Computed values

At the r²SCAN level, the point defect Se$_{\mathrm{O}}$ in monoclinic HfO$_{2}$ [P2$_{1}$/c] (charge +2, on the O site with 3 Hf at 2.04 to 2.14 Å) (remark: such values missed their lab check, which had only other elements; the frozen core may make Hf's shifts 10 to 20% too large) shows an initial-state Hf 4f binding-energy shift from the perfect crystal (one atom 2.4 Å from the defect's centre, the lower in value of 2 sorts there) of 0.45 eV, an initial-state Hf 4f binding-energy shift from the perfect crystal (one atom 2.4 Å from the defect's centre, the higher in value of 2 sorts there) of 0.56 eV, an initial-state Hf 4f binding-energy shift from the perfect crystal (one atom 2.8 Å from the defect's centre) of 0.62 eV and an initial-state Hf 4f binding-energy shift from the perfect crystal (one atom 3.2 Å from the defect's centre) of 0.53 eV.